Computed values

According to HSE06, Nb on Hf's site next to interstitial N in monoclinic HfO2 [P21/c] (charge +1, spin 1/2, about C1 symmetry, nucleus: Hf with 6 O at 2.03 to 2.24 Å and 1 N at 2.21 Å, 2.21 Å from the atom with the most spin) (remark: hardly checked against measurements for such a metal; this charge is never the stable one; the isotropic part lacks core polarization) has an isotropic ¹⁷⁷Hf hyperfine coupling a of 7.47 MHz and an axial ¹⁷⁷Hf hyperfine coupling b (A∥ = a + 2b) of 1.44 MHz.
According to HSE06, La on Hf's site next to interstitial H in HfZrO4 [Pc] (polar orthorhombic phase, Hf and Zr in alternate (001) planes, charge -1, spin 1/2, about C1 symmetry, nucleus: Hf with 7 O at 2.07 to 2.20 Å, 3.39 Å from the atom with the most spin) (remark: hardly checked against measurements for such a metal; this charge is never the stable one; the isotropic part lacks core polarization) has an isotropic ¹⁷⁷Hf hyperfine coupling a of -5.56 MHz and an axial ¹⁷⁷Hf hyperfine coupling b (A∥ = a + 2b) of 1.63 MHz.